Formula	Symmetry	Case	Functional	Remark	Result
Ga2GeN	P63/mmc	at 6 GPa	BEEF-vdW	-	average DOS within approximately ±0.2 eV of the Fermi level 0.349 states/eV per atom
monoclinic BaSrNi<sub>2</sub>Sn<sub>2</sub>	Cm	+0.75% biaxial strain parallel to (001)	DFT-r2SCAN	-	average DOS within approximately ±0.2 eV of the Fermi level 0.576 states/eV per atom; total energy per atom referenced to zero strain 0.620 meV atom⁻¹; average of the two in-plane principal stresses (tension taken as positive) 0.517 GPa
Ta2CrFeRu2	C2/m	-	r²SCAN+rVV10	doubtful	average DOS within approximately ±0.2 eV of the Fermi level 0.978 states/eV per atom; spin polarization around the Fermi energy -21.26 %; largest on-site spin moment 2.486 μ_B
rhombohedral Mn<sub>2</sub>NiMoO<sub>6</sub>	R3	external pressure of 2 GPa	SOGGA11	-	average DOS within approximately ±0.2 eV of the Fermi level 0.524 states/eV per atom; spin polarization around the Fermi energy -53.92 %; largest on-site spin moment 3.984 μ_B
trigonal CoNiW<sub>2</sub>P<sub>4</sub>	P-3m1	external pressure of 1.5 GPa	LDA (VWN)	-	average DOS within approximately ±0.2 eV of the Fermi level 0.325 states/eV per atom
orthorhombic Ca<sub>2</sub>Al<sub>3</sub>Ga<sub>5</sub>	Amm2	-	optPBE-vdW	-	average DOS within approximately ±0.2 eV of the Fermi level 0.244 states/eV per atom
tetragonal Ba<sub>2</sub>IrO<sub>4</sub>	I4/mmm	+2% biaxial strain parallel to (001)	rSCAN	-	average DOS within approximately ±0.2 eV of the Fermi level 0.576 states/eV per atom
hexagonal USn	P6<sub>3</sub>/mmc	-	DFT-HSE06	-	average DOS within approximately ±0.2 eV of the Fermi level 0.505 states/eV per atom; spin polarization around the Fermi energy -16.14 %; largest on-site spin moment 2.585 μ_B